First-principles data

When a free-standing (101) slab of tetragonal (P42/nmc) HfO2 with 5 cation layers (indexed on a 3.6 × 3.6 × 5.2 Å cell, with 5 H2O taken up on each face per 45 Å² cell) is calculated with r²SCAN+rVV10 (remark: not checked against measurements; it may have no barrier to the lower form; only metastable), the effective co-ordination number of cation layer 1, counting inwards from each face and averaging the two is 6.6, the effective co-ordination number of cation layer 2, counting inwards from each face and averaging the two is 6.5 and the effective co-ordination number of cation layer 3, counting inwards from each face and averaging the two is 6.6.